Computed values

Within B3LYP, Zn15BeGa8O16N8 in P1 is found to have a formation energy per atom of -1.3 eV per atom.
Within r2SCAN, Ni4Sn3Si in P21/m is found to have a formation energy per atom of -0.2 eV per atom.
BeCdSn2As4 in I-42m was studied in r2SCAN, where its formation energy per atom equals -0.2 eV per atom.
Within HSE06, Ag8Se in I4/mmm is found to have a formation energy per atom of 0.0 eV per atom.
La5Pb3 in P63/mcm was studied in r2SCAN, where its formation energy per atom equals -0.7 eV per atom. Experiment gives it a formation enthalpy of -575.7 kJ/mol (direct isoperibol calorimetry).
BaSc2F8 in C2 was studied in r2SCAN+rVV10, where its formation energy per atom equals -4.3 eV per atom.
Within HSEsol, TlCu11Nb4Te16 in I-42m is found to have a formation energy per atom of -0.3 eV per atom.
Within r2SCAN, KAuTe in P63/mmc is found to have a formation energy per atom of -0.8 eV per atom.